AsS3Sb3 [P21/m] | PET-MAD-S 1.6 (machine-learned potential) | volume: 27 Å³/atom
antiperovskite Co4N, +2% uniaxial strain along [001] | AM05+SOC | calculated band gap: 0.0 eV
LaTlSeTe [P-6m2] | hybrid DFT (HSE06) | bulk modulus: 33 GPa
CuPt4Zn3 [I4/mmm], +3% biaxial strain in the (110) plane, other dimensions held | DFT (PBEsol) | density of states within about 0.2 eV of the Fermi level: 0.294 states/eV per atom | energy relative to the unstrained cell: 32.57 meV/atom | mean in-plane stress, positive in tension: 11.78 GPa
C16H12N8Se2 [P-1], at 1.5 GPa | HSE06+D3 | lattice constant a: 5.422 Å | lattice constant b: 7.357 Å | lattice constant c: 9.650 Å | density: 2.106 g/cm³ | mean distance to the nearest neighbour: 1.192 Å | shortest distance from H to its first shell of neighbours: 1.028 Å
AsCsNaRb [P63mc], at 4 GPa | DFT (PBEsol) | volume: 31 Å³/atom
C10H10O4Te2 [P-1] | TPSSh | calculated smallest direct gap: 3.579 eV
NaZnBi [P4/nmm] | hybrid DFT (HSE06) | calculated band gap: 0.0 eV
BiEu2Sb2 [Immm], at 2 GPa | DFT (PBEsol) | net moment: 2.7 μB/atom
FeB-type GeZr, -2.25% biaxial strain in the (001) plane | DFT (PBEsol) | density of states within about 0.2 eV of the Fermi level: 0.225 states/eV per atom | energy relative to the unstrained cell: 17.97 meV/atom | mean in-plane stress, positive in tension: -7.080 GPa
Cu2ZnSnS4 [I-4], +0.8% biaxial strain in the (110) plane | DFT (r2SCAN) | energy relative to the unstrained cell: 1.024 meV/atom | mean in-plane stress, positive in tension: 1.106 GPa
CoNbSi [F-43m] | r2SCAN+rVV10 | energy of formation: -0.6 eV/atom
BiNaO6Ti2 [Cmm2], on the lattice of NaBiSn2O6 | DFT (PBEsol) | mean distance to the nearest neighbour: 1.997 Å | mean distance from the Ti site to its 6 nearest neighbours: 2.048 Å
WAlSe4 [Cmmm] | r2SCAN+rVV10 | energy of formation: -0.4 eV/atom
Co2FeNi2Pt [P4mm] | MS1 | density of states within about 0.2 eV of the Fermi level: 0.786 states/eV per atom | spin polarisation near the Fermi level: -58.02 % | largest spin moment on one atom: 2.891 μB
BaCuSi [P63/mmc] | hybrid DFT (HSE06) | calculated band gap: 0.0 eV
Al2BaO6Zr [P4/mmm] | MACE-MPA-0 (machine-learned potential) | elastic constant C44: 125.8 GPa | Poisson's ratio (Hill average): 0.241 | longitudinal speed of sound in a polycrystal: 7.459 km/s | transverse speed of sound in a polycrystal: 4.356 km/s | elastic Debye temperature: 649.1 K
Al2LaPdPt [P4/nmm] | PET-OMat-S (machine-learned potential) | volume: 20 Å³/atom
dimorphite (As4S3), at 0.5 GPa | HSE06+D3 | calculated band gap: 2.8 eV
Fe2Ni3Pd3 [Pmmm], -3% biaxial strain in the (001) plane, other dimensions held | mBEEF | net moment: 1.2 μB/atom
Mn2MoNiO6 [R3] | DFT (r2SCAN) (remark: doubtful) | density: 5.797 g/cm³ | mean distance to the nearest neighbour: 1.962 Å | lattice constant a: 5.046 Å | lattice constant c: 14.05 Å | mean distance from the Ni site to its 6 nearest neighbours: 2.081 Å
Cr2Ta5V [I4/mmm], +4.5% biaxial strain in the (110) plane, other dimensions held | HSEsol | energy relative to the unstrained cell: 84.41 meV/atom | mean in-plane stress, positive in tension: 18.10 GPa
C2HgN2O2 [Cmce] | HSE06+D3 | longest distance from Hg to its first shell of neighbours: 2.021 Å
Cr2GeMnSe6 [R3] | rSCAN | calculated band gap: 0.0 eV